Calculated properties

## Ca3AuIn3Ge2 (P31m), neutral In vacancy, 27-atom cell, from the pure elements
rev-vdW-DF2 results
remark: doubtful: it includes the strain energy of another functional's geometry
defect formation enthalpy ΔHf: 1.06 eV

## In₂TlRbI₃Cl (#6)
PET-MAD-S 1.6 (machine-learned potential) results
volume per atom: 42.5 A^3/atom

## ZrLaN₂ (#166), Mo on the Zr site, 1 in 7
r2SCAN+SOC results
electronic density of states near the Fermi level (within about 0.4 eV): 0.277 states/eV per atom

## Cs2Sb (Pnma), (010) surface, 9.5 Å film
r2SCAN results
⟨dNN⟩: 3.465 Å
distance between the top and bottom atomic planes of the slab: 10.59 Å
shortest interatomic distance: 2.892 Å

## IrSr₃N₃ (#176), neutral O in an interstitial position, 28-atom cell, from the pure elements
r2SCAN results
defect formation enthalpy ΔHf: -4.61 eV

## In (#139), substitutional Hg impurity, 1 in 32
HSE06 results
substitution energy E_sub: 0.01 eV

## NbTaSc₂O₈ (#3), Cd on the Sc site (site 2 of 2), 1 in 4
HSE03 results
calculated largest spacing between adjacent energy levels near the Fermi level: 4.470 eV
calculated highest occupied to lowest unoccupied eigenvalue gap: 0.000 eV
total magnetic moment per cell: 1 Bohr magnetons
maximum site-projected spin moment: 0.197 Bohr magnetons

## MgZnGa4Se6Te2 (C2)
HSE06 results
calculated electronic band gap: 1.86 eV

## Pt2PdZn4 (I4/mmm)
r2SCAN+SOC results
electronic density of states near the Fermi level (within about 0.4 eV): 0.268 states/eV per atom

## SrCaAu2Zn2 (P-3m1), (11-20) surface, 6.8 Å film
r2SCAN+SOC results
remark: doubtful
electronic density of states near the Fermi level (within about 0.2 eV): 0.615 states/eV per atom

## Zr4SnC2Sb (P-6m2), (11-20) surface, 5.1 Å film
HSE06 results
calculated electronic band gap: 0.00 eV

## Sr3HfNb2O9 (P4/mmm)
r2SCAN+SOC results
electronic density of states near the Fermi level (within about 0.4 eV): 0.174 states/eV per atom

## Ni₂IrSb₆(10-11) surface (#162), 11.3 Å film
HSE06 results
remark: doubtful: it includes the strain energy of another functional's geometry
surface formation energy: 0.94 J m⁻²

## ZnMg₂N₂ (#12), neutral Cu in an interstitial position, 40-atom cell, from the pure elements
LDA results
remark: doubtful: it includes the strain energy of another functional's geometry
defect formation enthalpy ΔHf: 1.78 eV

## GeS₂ (#137), Sn on the S site, 1 in 16
r2SCAN+D3(BJ) results
lattice parameter along the a axis: 3.502 Å
cell length c: 11.41 Å
average distance from the dopant site to its 2 nearest neighbors: 2.690 Å
relative change in mean atomic volume: 5.486 %

## Ga₃NiIr₂Ti₃ (#189)
MACE-MPA-0 (machine-learned potential) results
softest optical mode frequency at q = 0 (negative if unstable): 66.64 cm^-1